## RbKCu2H4 (space group F-43m)
PBEsol results
remark: doubtful: two programs disagree under PBEsol
highest zone-centre vibration of the computed cell: 1804 cm⁻¹

## gamma-TiAl, aluminum-site iron, dopant: Fe, 25%
HSE12 results
spin polarisation near the Fermi level: 10.72 %
net spin moment of the cell: 1.047 μB
largest spin moment on one atom: 3.295 μB

## Fe3Pt4Cu (space group P4/mmm, #123), iron-site manganese (site 2 of 2), dopant: Mn, 8.33%
PBEsol results
lattice constant a: 2.714 Å
lattice constant c: 14.56 Å
mean distance from the doped site to its 12 nearest neighbours: 2.669 Å
change in volume per atom: 0.341 %

## Nb2Pt9Au (space group P4/mmm), neutral Pt vacancy (site 4 of 4), 24-atom cell
r²SCAN results
mean outward shift of the defect site's first shell of neighbours: -0.043 Å
largest shift of a host atom: 0.151 Å

## A15 Nb3Sn, niobium-site sodium, sublattice concentration 1/24
HSE06 results
density of states within about 0.4 eV of the Fermi level: 0.725 states/eV per atom

## ZnBr2, neutral vacant zinc site in a sheet, 36-atom simulation cell
r²SCAN+D3(BJ)-ATM results
electron affinity: 5.6 eV

## Pt5PdAg2 (space group C2/m, #12), neutral vacant platinum site (next to 4 Pd and 8 Pt), 32-atom simulation cell
MS-PBEl results
density of states within about 0.4 eV of the Fermi level: 1.137 states/eV per atom

## rock-salt TaC (space group Fm-3m, #225), tantalum-site bismuth, sublattice concentration 1/27
PBEsol results
density of states within about 0.4 eV of the Fermi level: 0.280 states/eV per atom

## Hf2Bi3Sb3 (space group Cm, #8)
r²SCAN results
bulk modulus: 70 GPa

## Mg2CdSe2Te (space group Cm, #8)
r²SCAN results
lattice constant a: 7.525 Å
lattice constant b: 13.13 Å
lattice constant c: 7.085 Å

## Al5NAs3Sb (space group Cm, #8)
PET-OMAD-S (machine-learned potential) results
shear modulus (Hill average): 39.70 GPa
Young's modulus (Hill average): 100.9 GPa
Poisson's ratio (Hill average): 0.270
longitudinal speed of sound in a polycrystal: 5.628 km/s
transverse speed of sound in a polycrystal: 3.158 km/s
elastic Debye temperature: 381.3 K

## Cd3HgSn2Si2P8 (space group C2, #5)
r²SCAN results
volume: 23 Å³ per atom